First-principles data

At the r²SCAN+U level, EuVSi2O7 (space group #5) shows an electrons per atom (filled shells, Eu 5d) of 1.0, a band centre from the Fermi level (filled shells, Eu 5d) of -4.82 eV, an electrons per atom (filled shells, Eu 4f) of 6.4, a band centre from the Fermi level (filled shells, Eu 4f) of -0.94 eV, an electrons per atom (filled shells, V 3d) of 3.0 and a band centre from the Fermi level (filled shells, V 3d) of -2.94 eV.
According to r²SCAN, LaGeO3Cl (space group #12) has an electrons per atom (filled shells, Ge 4p) of 0.9, a band centre from the valence band top (filled shells, Ge 4p) of -3.67 eV, an electrons per atom (filled shells, O 2p) of 4.9, a band centre from the valence band top (filled shells, O 2p) of -1.72 eV, an electrons per atom (filled shells, Cl 3p) of 5.4 and a band centre from the valence band top (filled shells, Cl 3p) of -1.90 eV.
According to r²SCAN, FeSn2 (space group Fddd) has an electrons per atom (filled shells, Fe 3d) of 6.8, a band centre from the Fermi level (filled shells, Fe 3d) of -2.65 eV, an electrons per atom (filled shells, Sn 5s) of 1.6, a band centre from the Fermi level (filled shells, Sn 5s) of -7.12 eV, an electrons per atom (filled shells, Sn 5p) of 2.6 and a band centre from the Fermi level (filled shells, Sn 5p) of -3.70 eV.
According to r²SCAN+U, La2CuMnO6 (space group #12) has an electrons per atom (filled shells, La 5d) of 1.1, a band centre from the valence band top (filled shells, La 5d) of -3.03 eV, an electrons per atom (filled shells, La 4f) of 0.2, a band centre from the valence band top (filled shells, La 4f) of -2.16 eV, an electrons per atom (filled shells, Cu 3d) of 9.1 and a band centre from the valence band top (filled shells, Cu 3d) of -3.78 eV.
According to r²SCAN, Ti2BiSe (space group #14) has an electrons per atom (filled shells, Ti 3d) of 3.0, a band centre from the Fermi level (filled shells, Ti 3d) of -1.80 eV, an electrons per atom (filled shells, Bi 6s) of 1.7, a band centre from the Fermi level (filled shells, Bi 6s) of -11.24 eV, an electrons per atom (filled shells, Bi 6p) of 3.7 and a band centre from the Fermi level (filled shells, Bi 6p) of -2.78 eV.
At the r²SCAN level, Ba4La2RuSbO12 (space group #12) shows an electrons per atom (filled shells, Ru 4d) of 5.5, a band centre from the valence band top (filled shells, Ru 4d) of -3.89 eV, an electrons per atom (filled shells, Sb 5s) of 0.7, a band centre from the valence band top (filled shells, Sb 5s) of -7.44 eV, an electrons per atom (filled shells, Sb 5p) of 1.1 and a band centre from the valence band top (filled shells, Sb 5p) of -4.33 eV.
According to r²SCAN+U, GaAlVF6 (space group #149) has an electrons per atom (filled shells, Ga 4s) of 1.9, a band centre from the valence band top (filled shells, Ga 4s) of -3.55 eV, an electrons per atom (filled shells, Ga 4p) of 0.4, a band centre from the valence band top (filled shells, Ga 4p) of -6.63 eV, an electrons per atom (filled shells, Al 3p) of 0.5 and a band centre from the valence band top (filled shells, Al 3p) of -7.55 eV.
According to r²SCAN, AuSnP2 (space group #12) has an electrons per atom (filled shells, Au 5d) of 9.5, a band centre from the Fermi level (filled shells, Au 5d) of -5.39 eV, an electrons per atom (filled shells, Sn 5s) of 1.7, a band centre from the Fermi level (filled shells, Sn 5s) of -6.92 eV, an electrons per atom (filled shells, Sn 5p) of 2.4 and a band centre from the Fermi level (filled shells, Sn 5p) of -3.84 eV.
At the r²SCAN level, MnNiP2 (space group Pmc21) shows an electrons per atom (filled shells, Mn 3d) of 5.9, a band centre from the Fermi level (filled shells, Mn 3d) of -2.77 eV, an electrons per atom (filled shells, Ni 3d) of 8.8, a band centre from the Fermi level (filled shells, Ni 3d) of -3.11 eV, an electrons per atom (filled shells, P 3p) of 3.6 and a band centre from the Fermi level (filled shells, P 3p) of -5.14 eV.
At the r²SCAN level, BaSr9Ca2 (space group #123) shows an electrons per atom (filled shells, Ba 5p) of 6.0 and a band centre from the Fermi level (filled shells, Ba 5p) of -14.75 eV.
According to r²SCAN, CaMnN2 (space group #62) has an electrons per atom (filled shells, Mn 3d) of 5.3, a band centre from the Fermi level (filled shells, Mn 3d) of -3.76 eV, an electrons per atom (filled shells, N 2p) of 4.3 and a band centre from the Fermi level (filled shells, N 2p) of -4.15 eV.
According to r²SCAN, Co5Al (space group #65) has an electrons per atom (filled shells, Co 3d) of 7.8, a band centre from the Fermi level (filled shells, Co 3d) of -2.75 eV, an electrons per atom (filled shells, Al 3p) of 2.6 and a band centre from the Fermi level (filled shells, Al 3p) of -4.32 eV.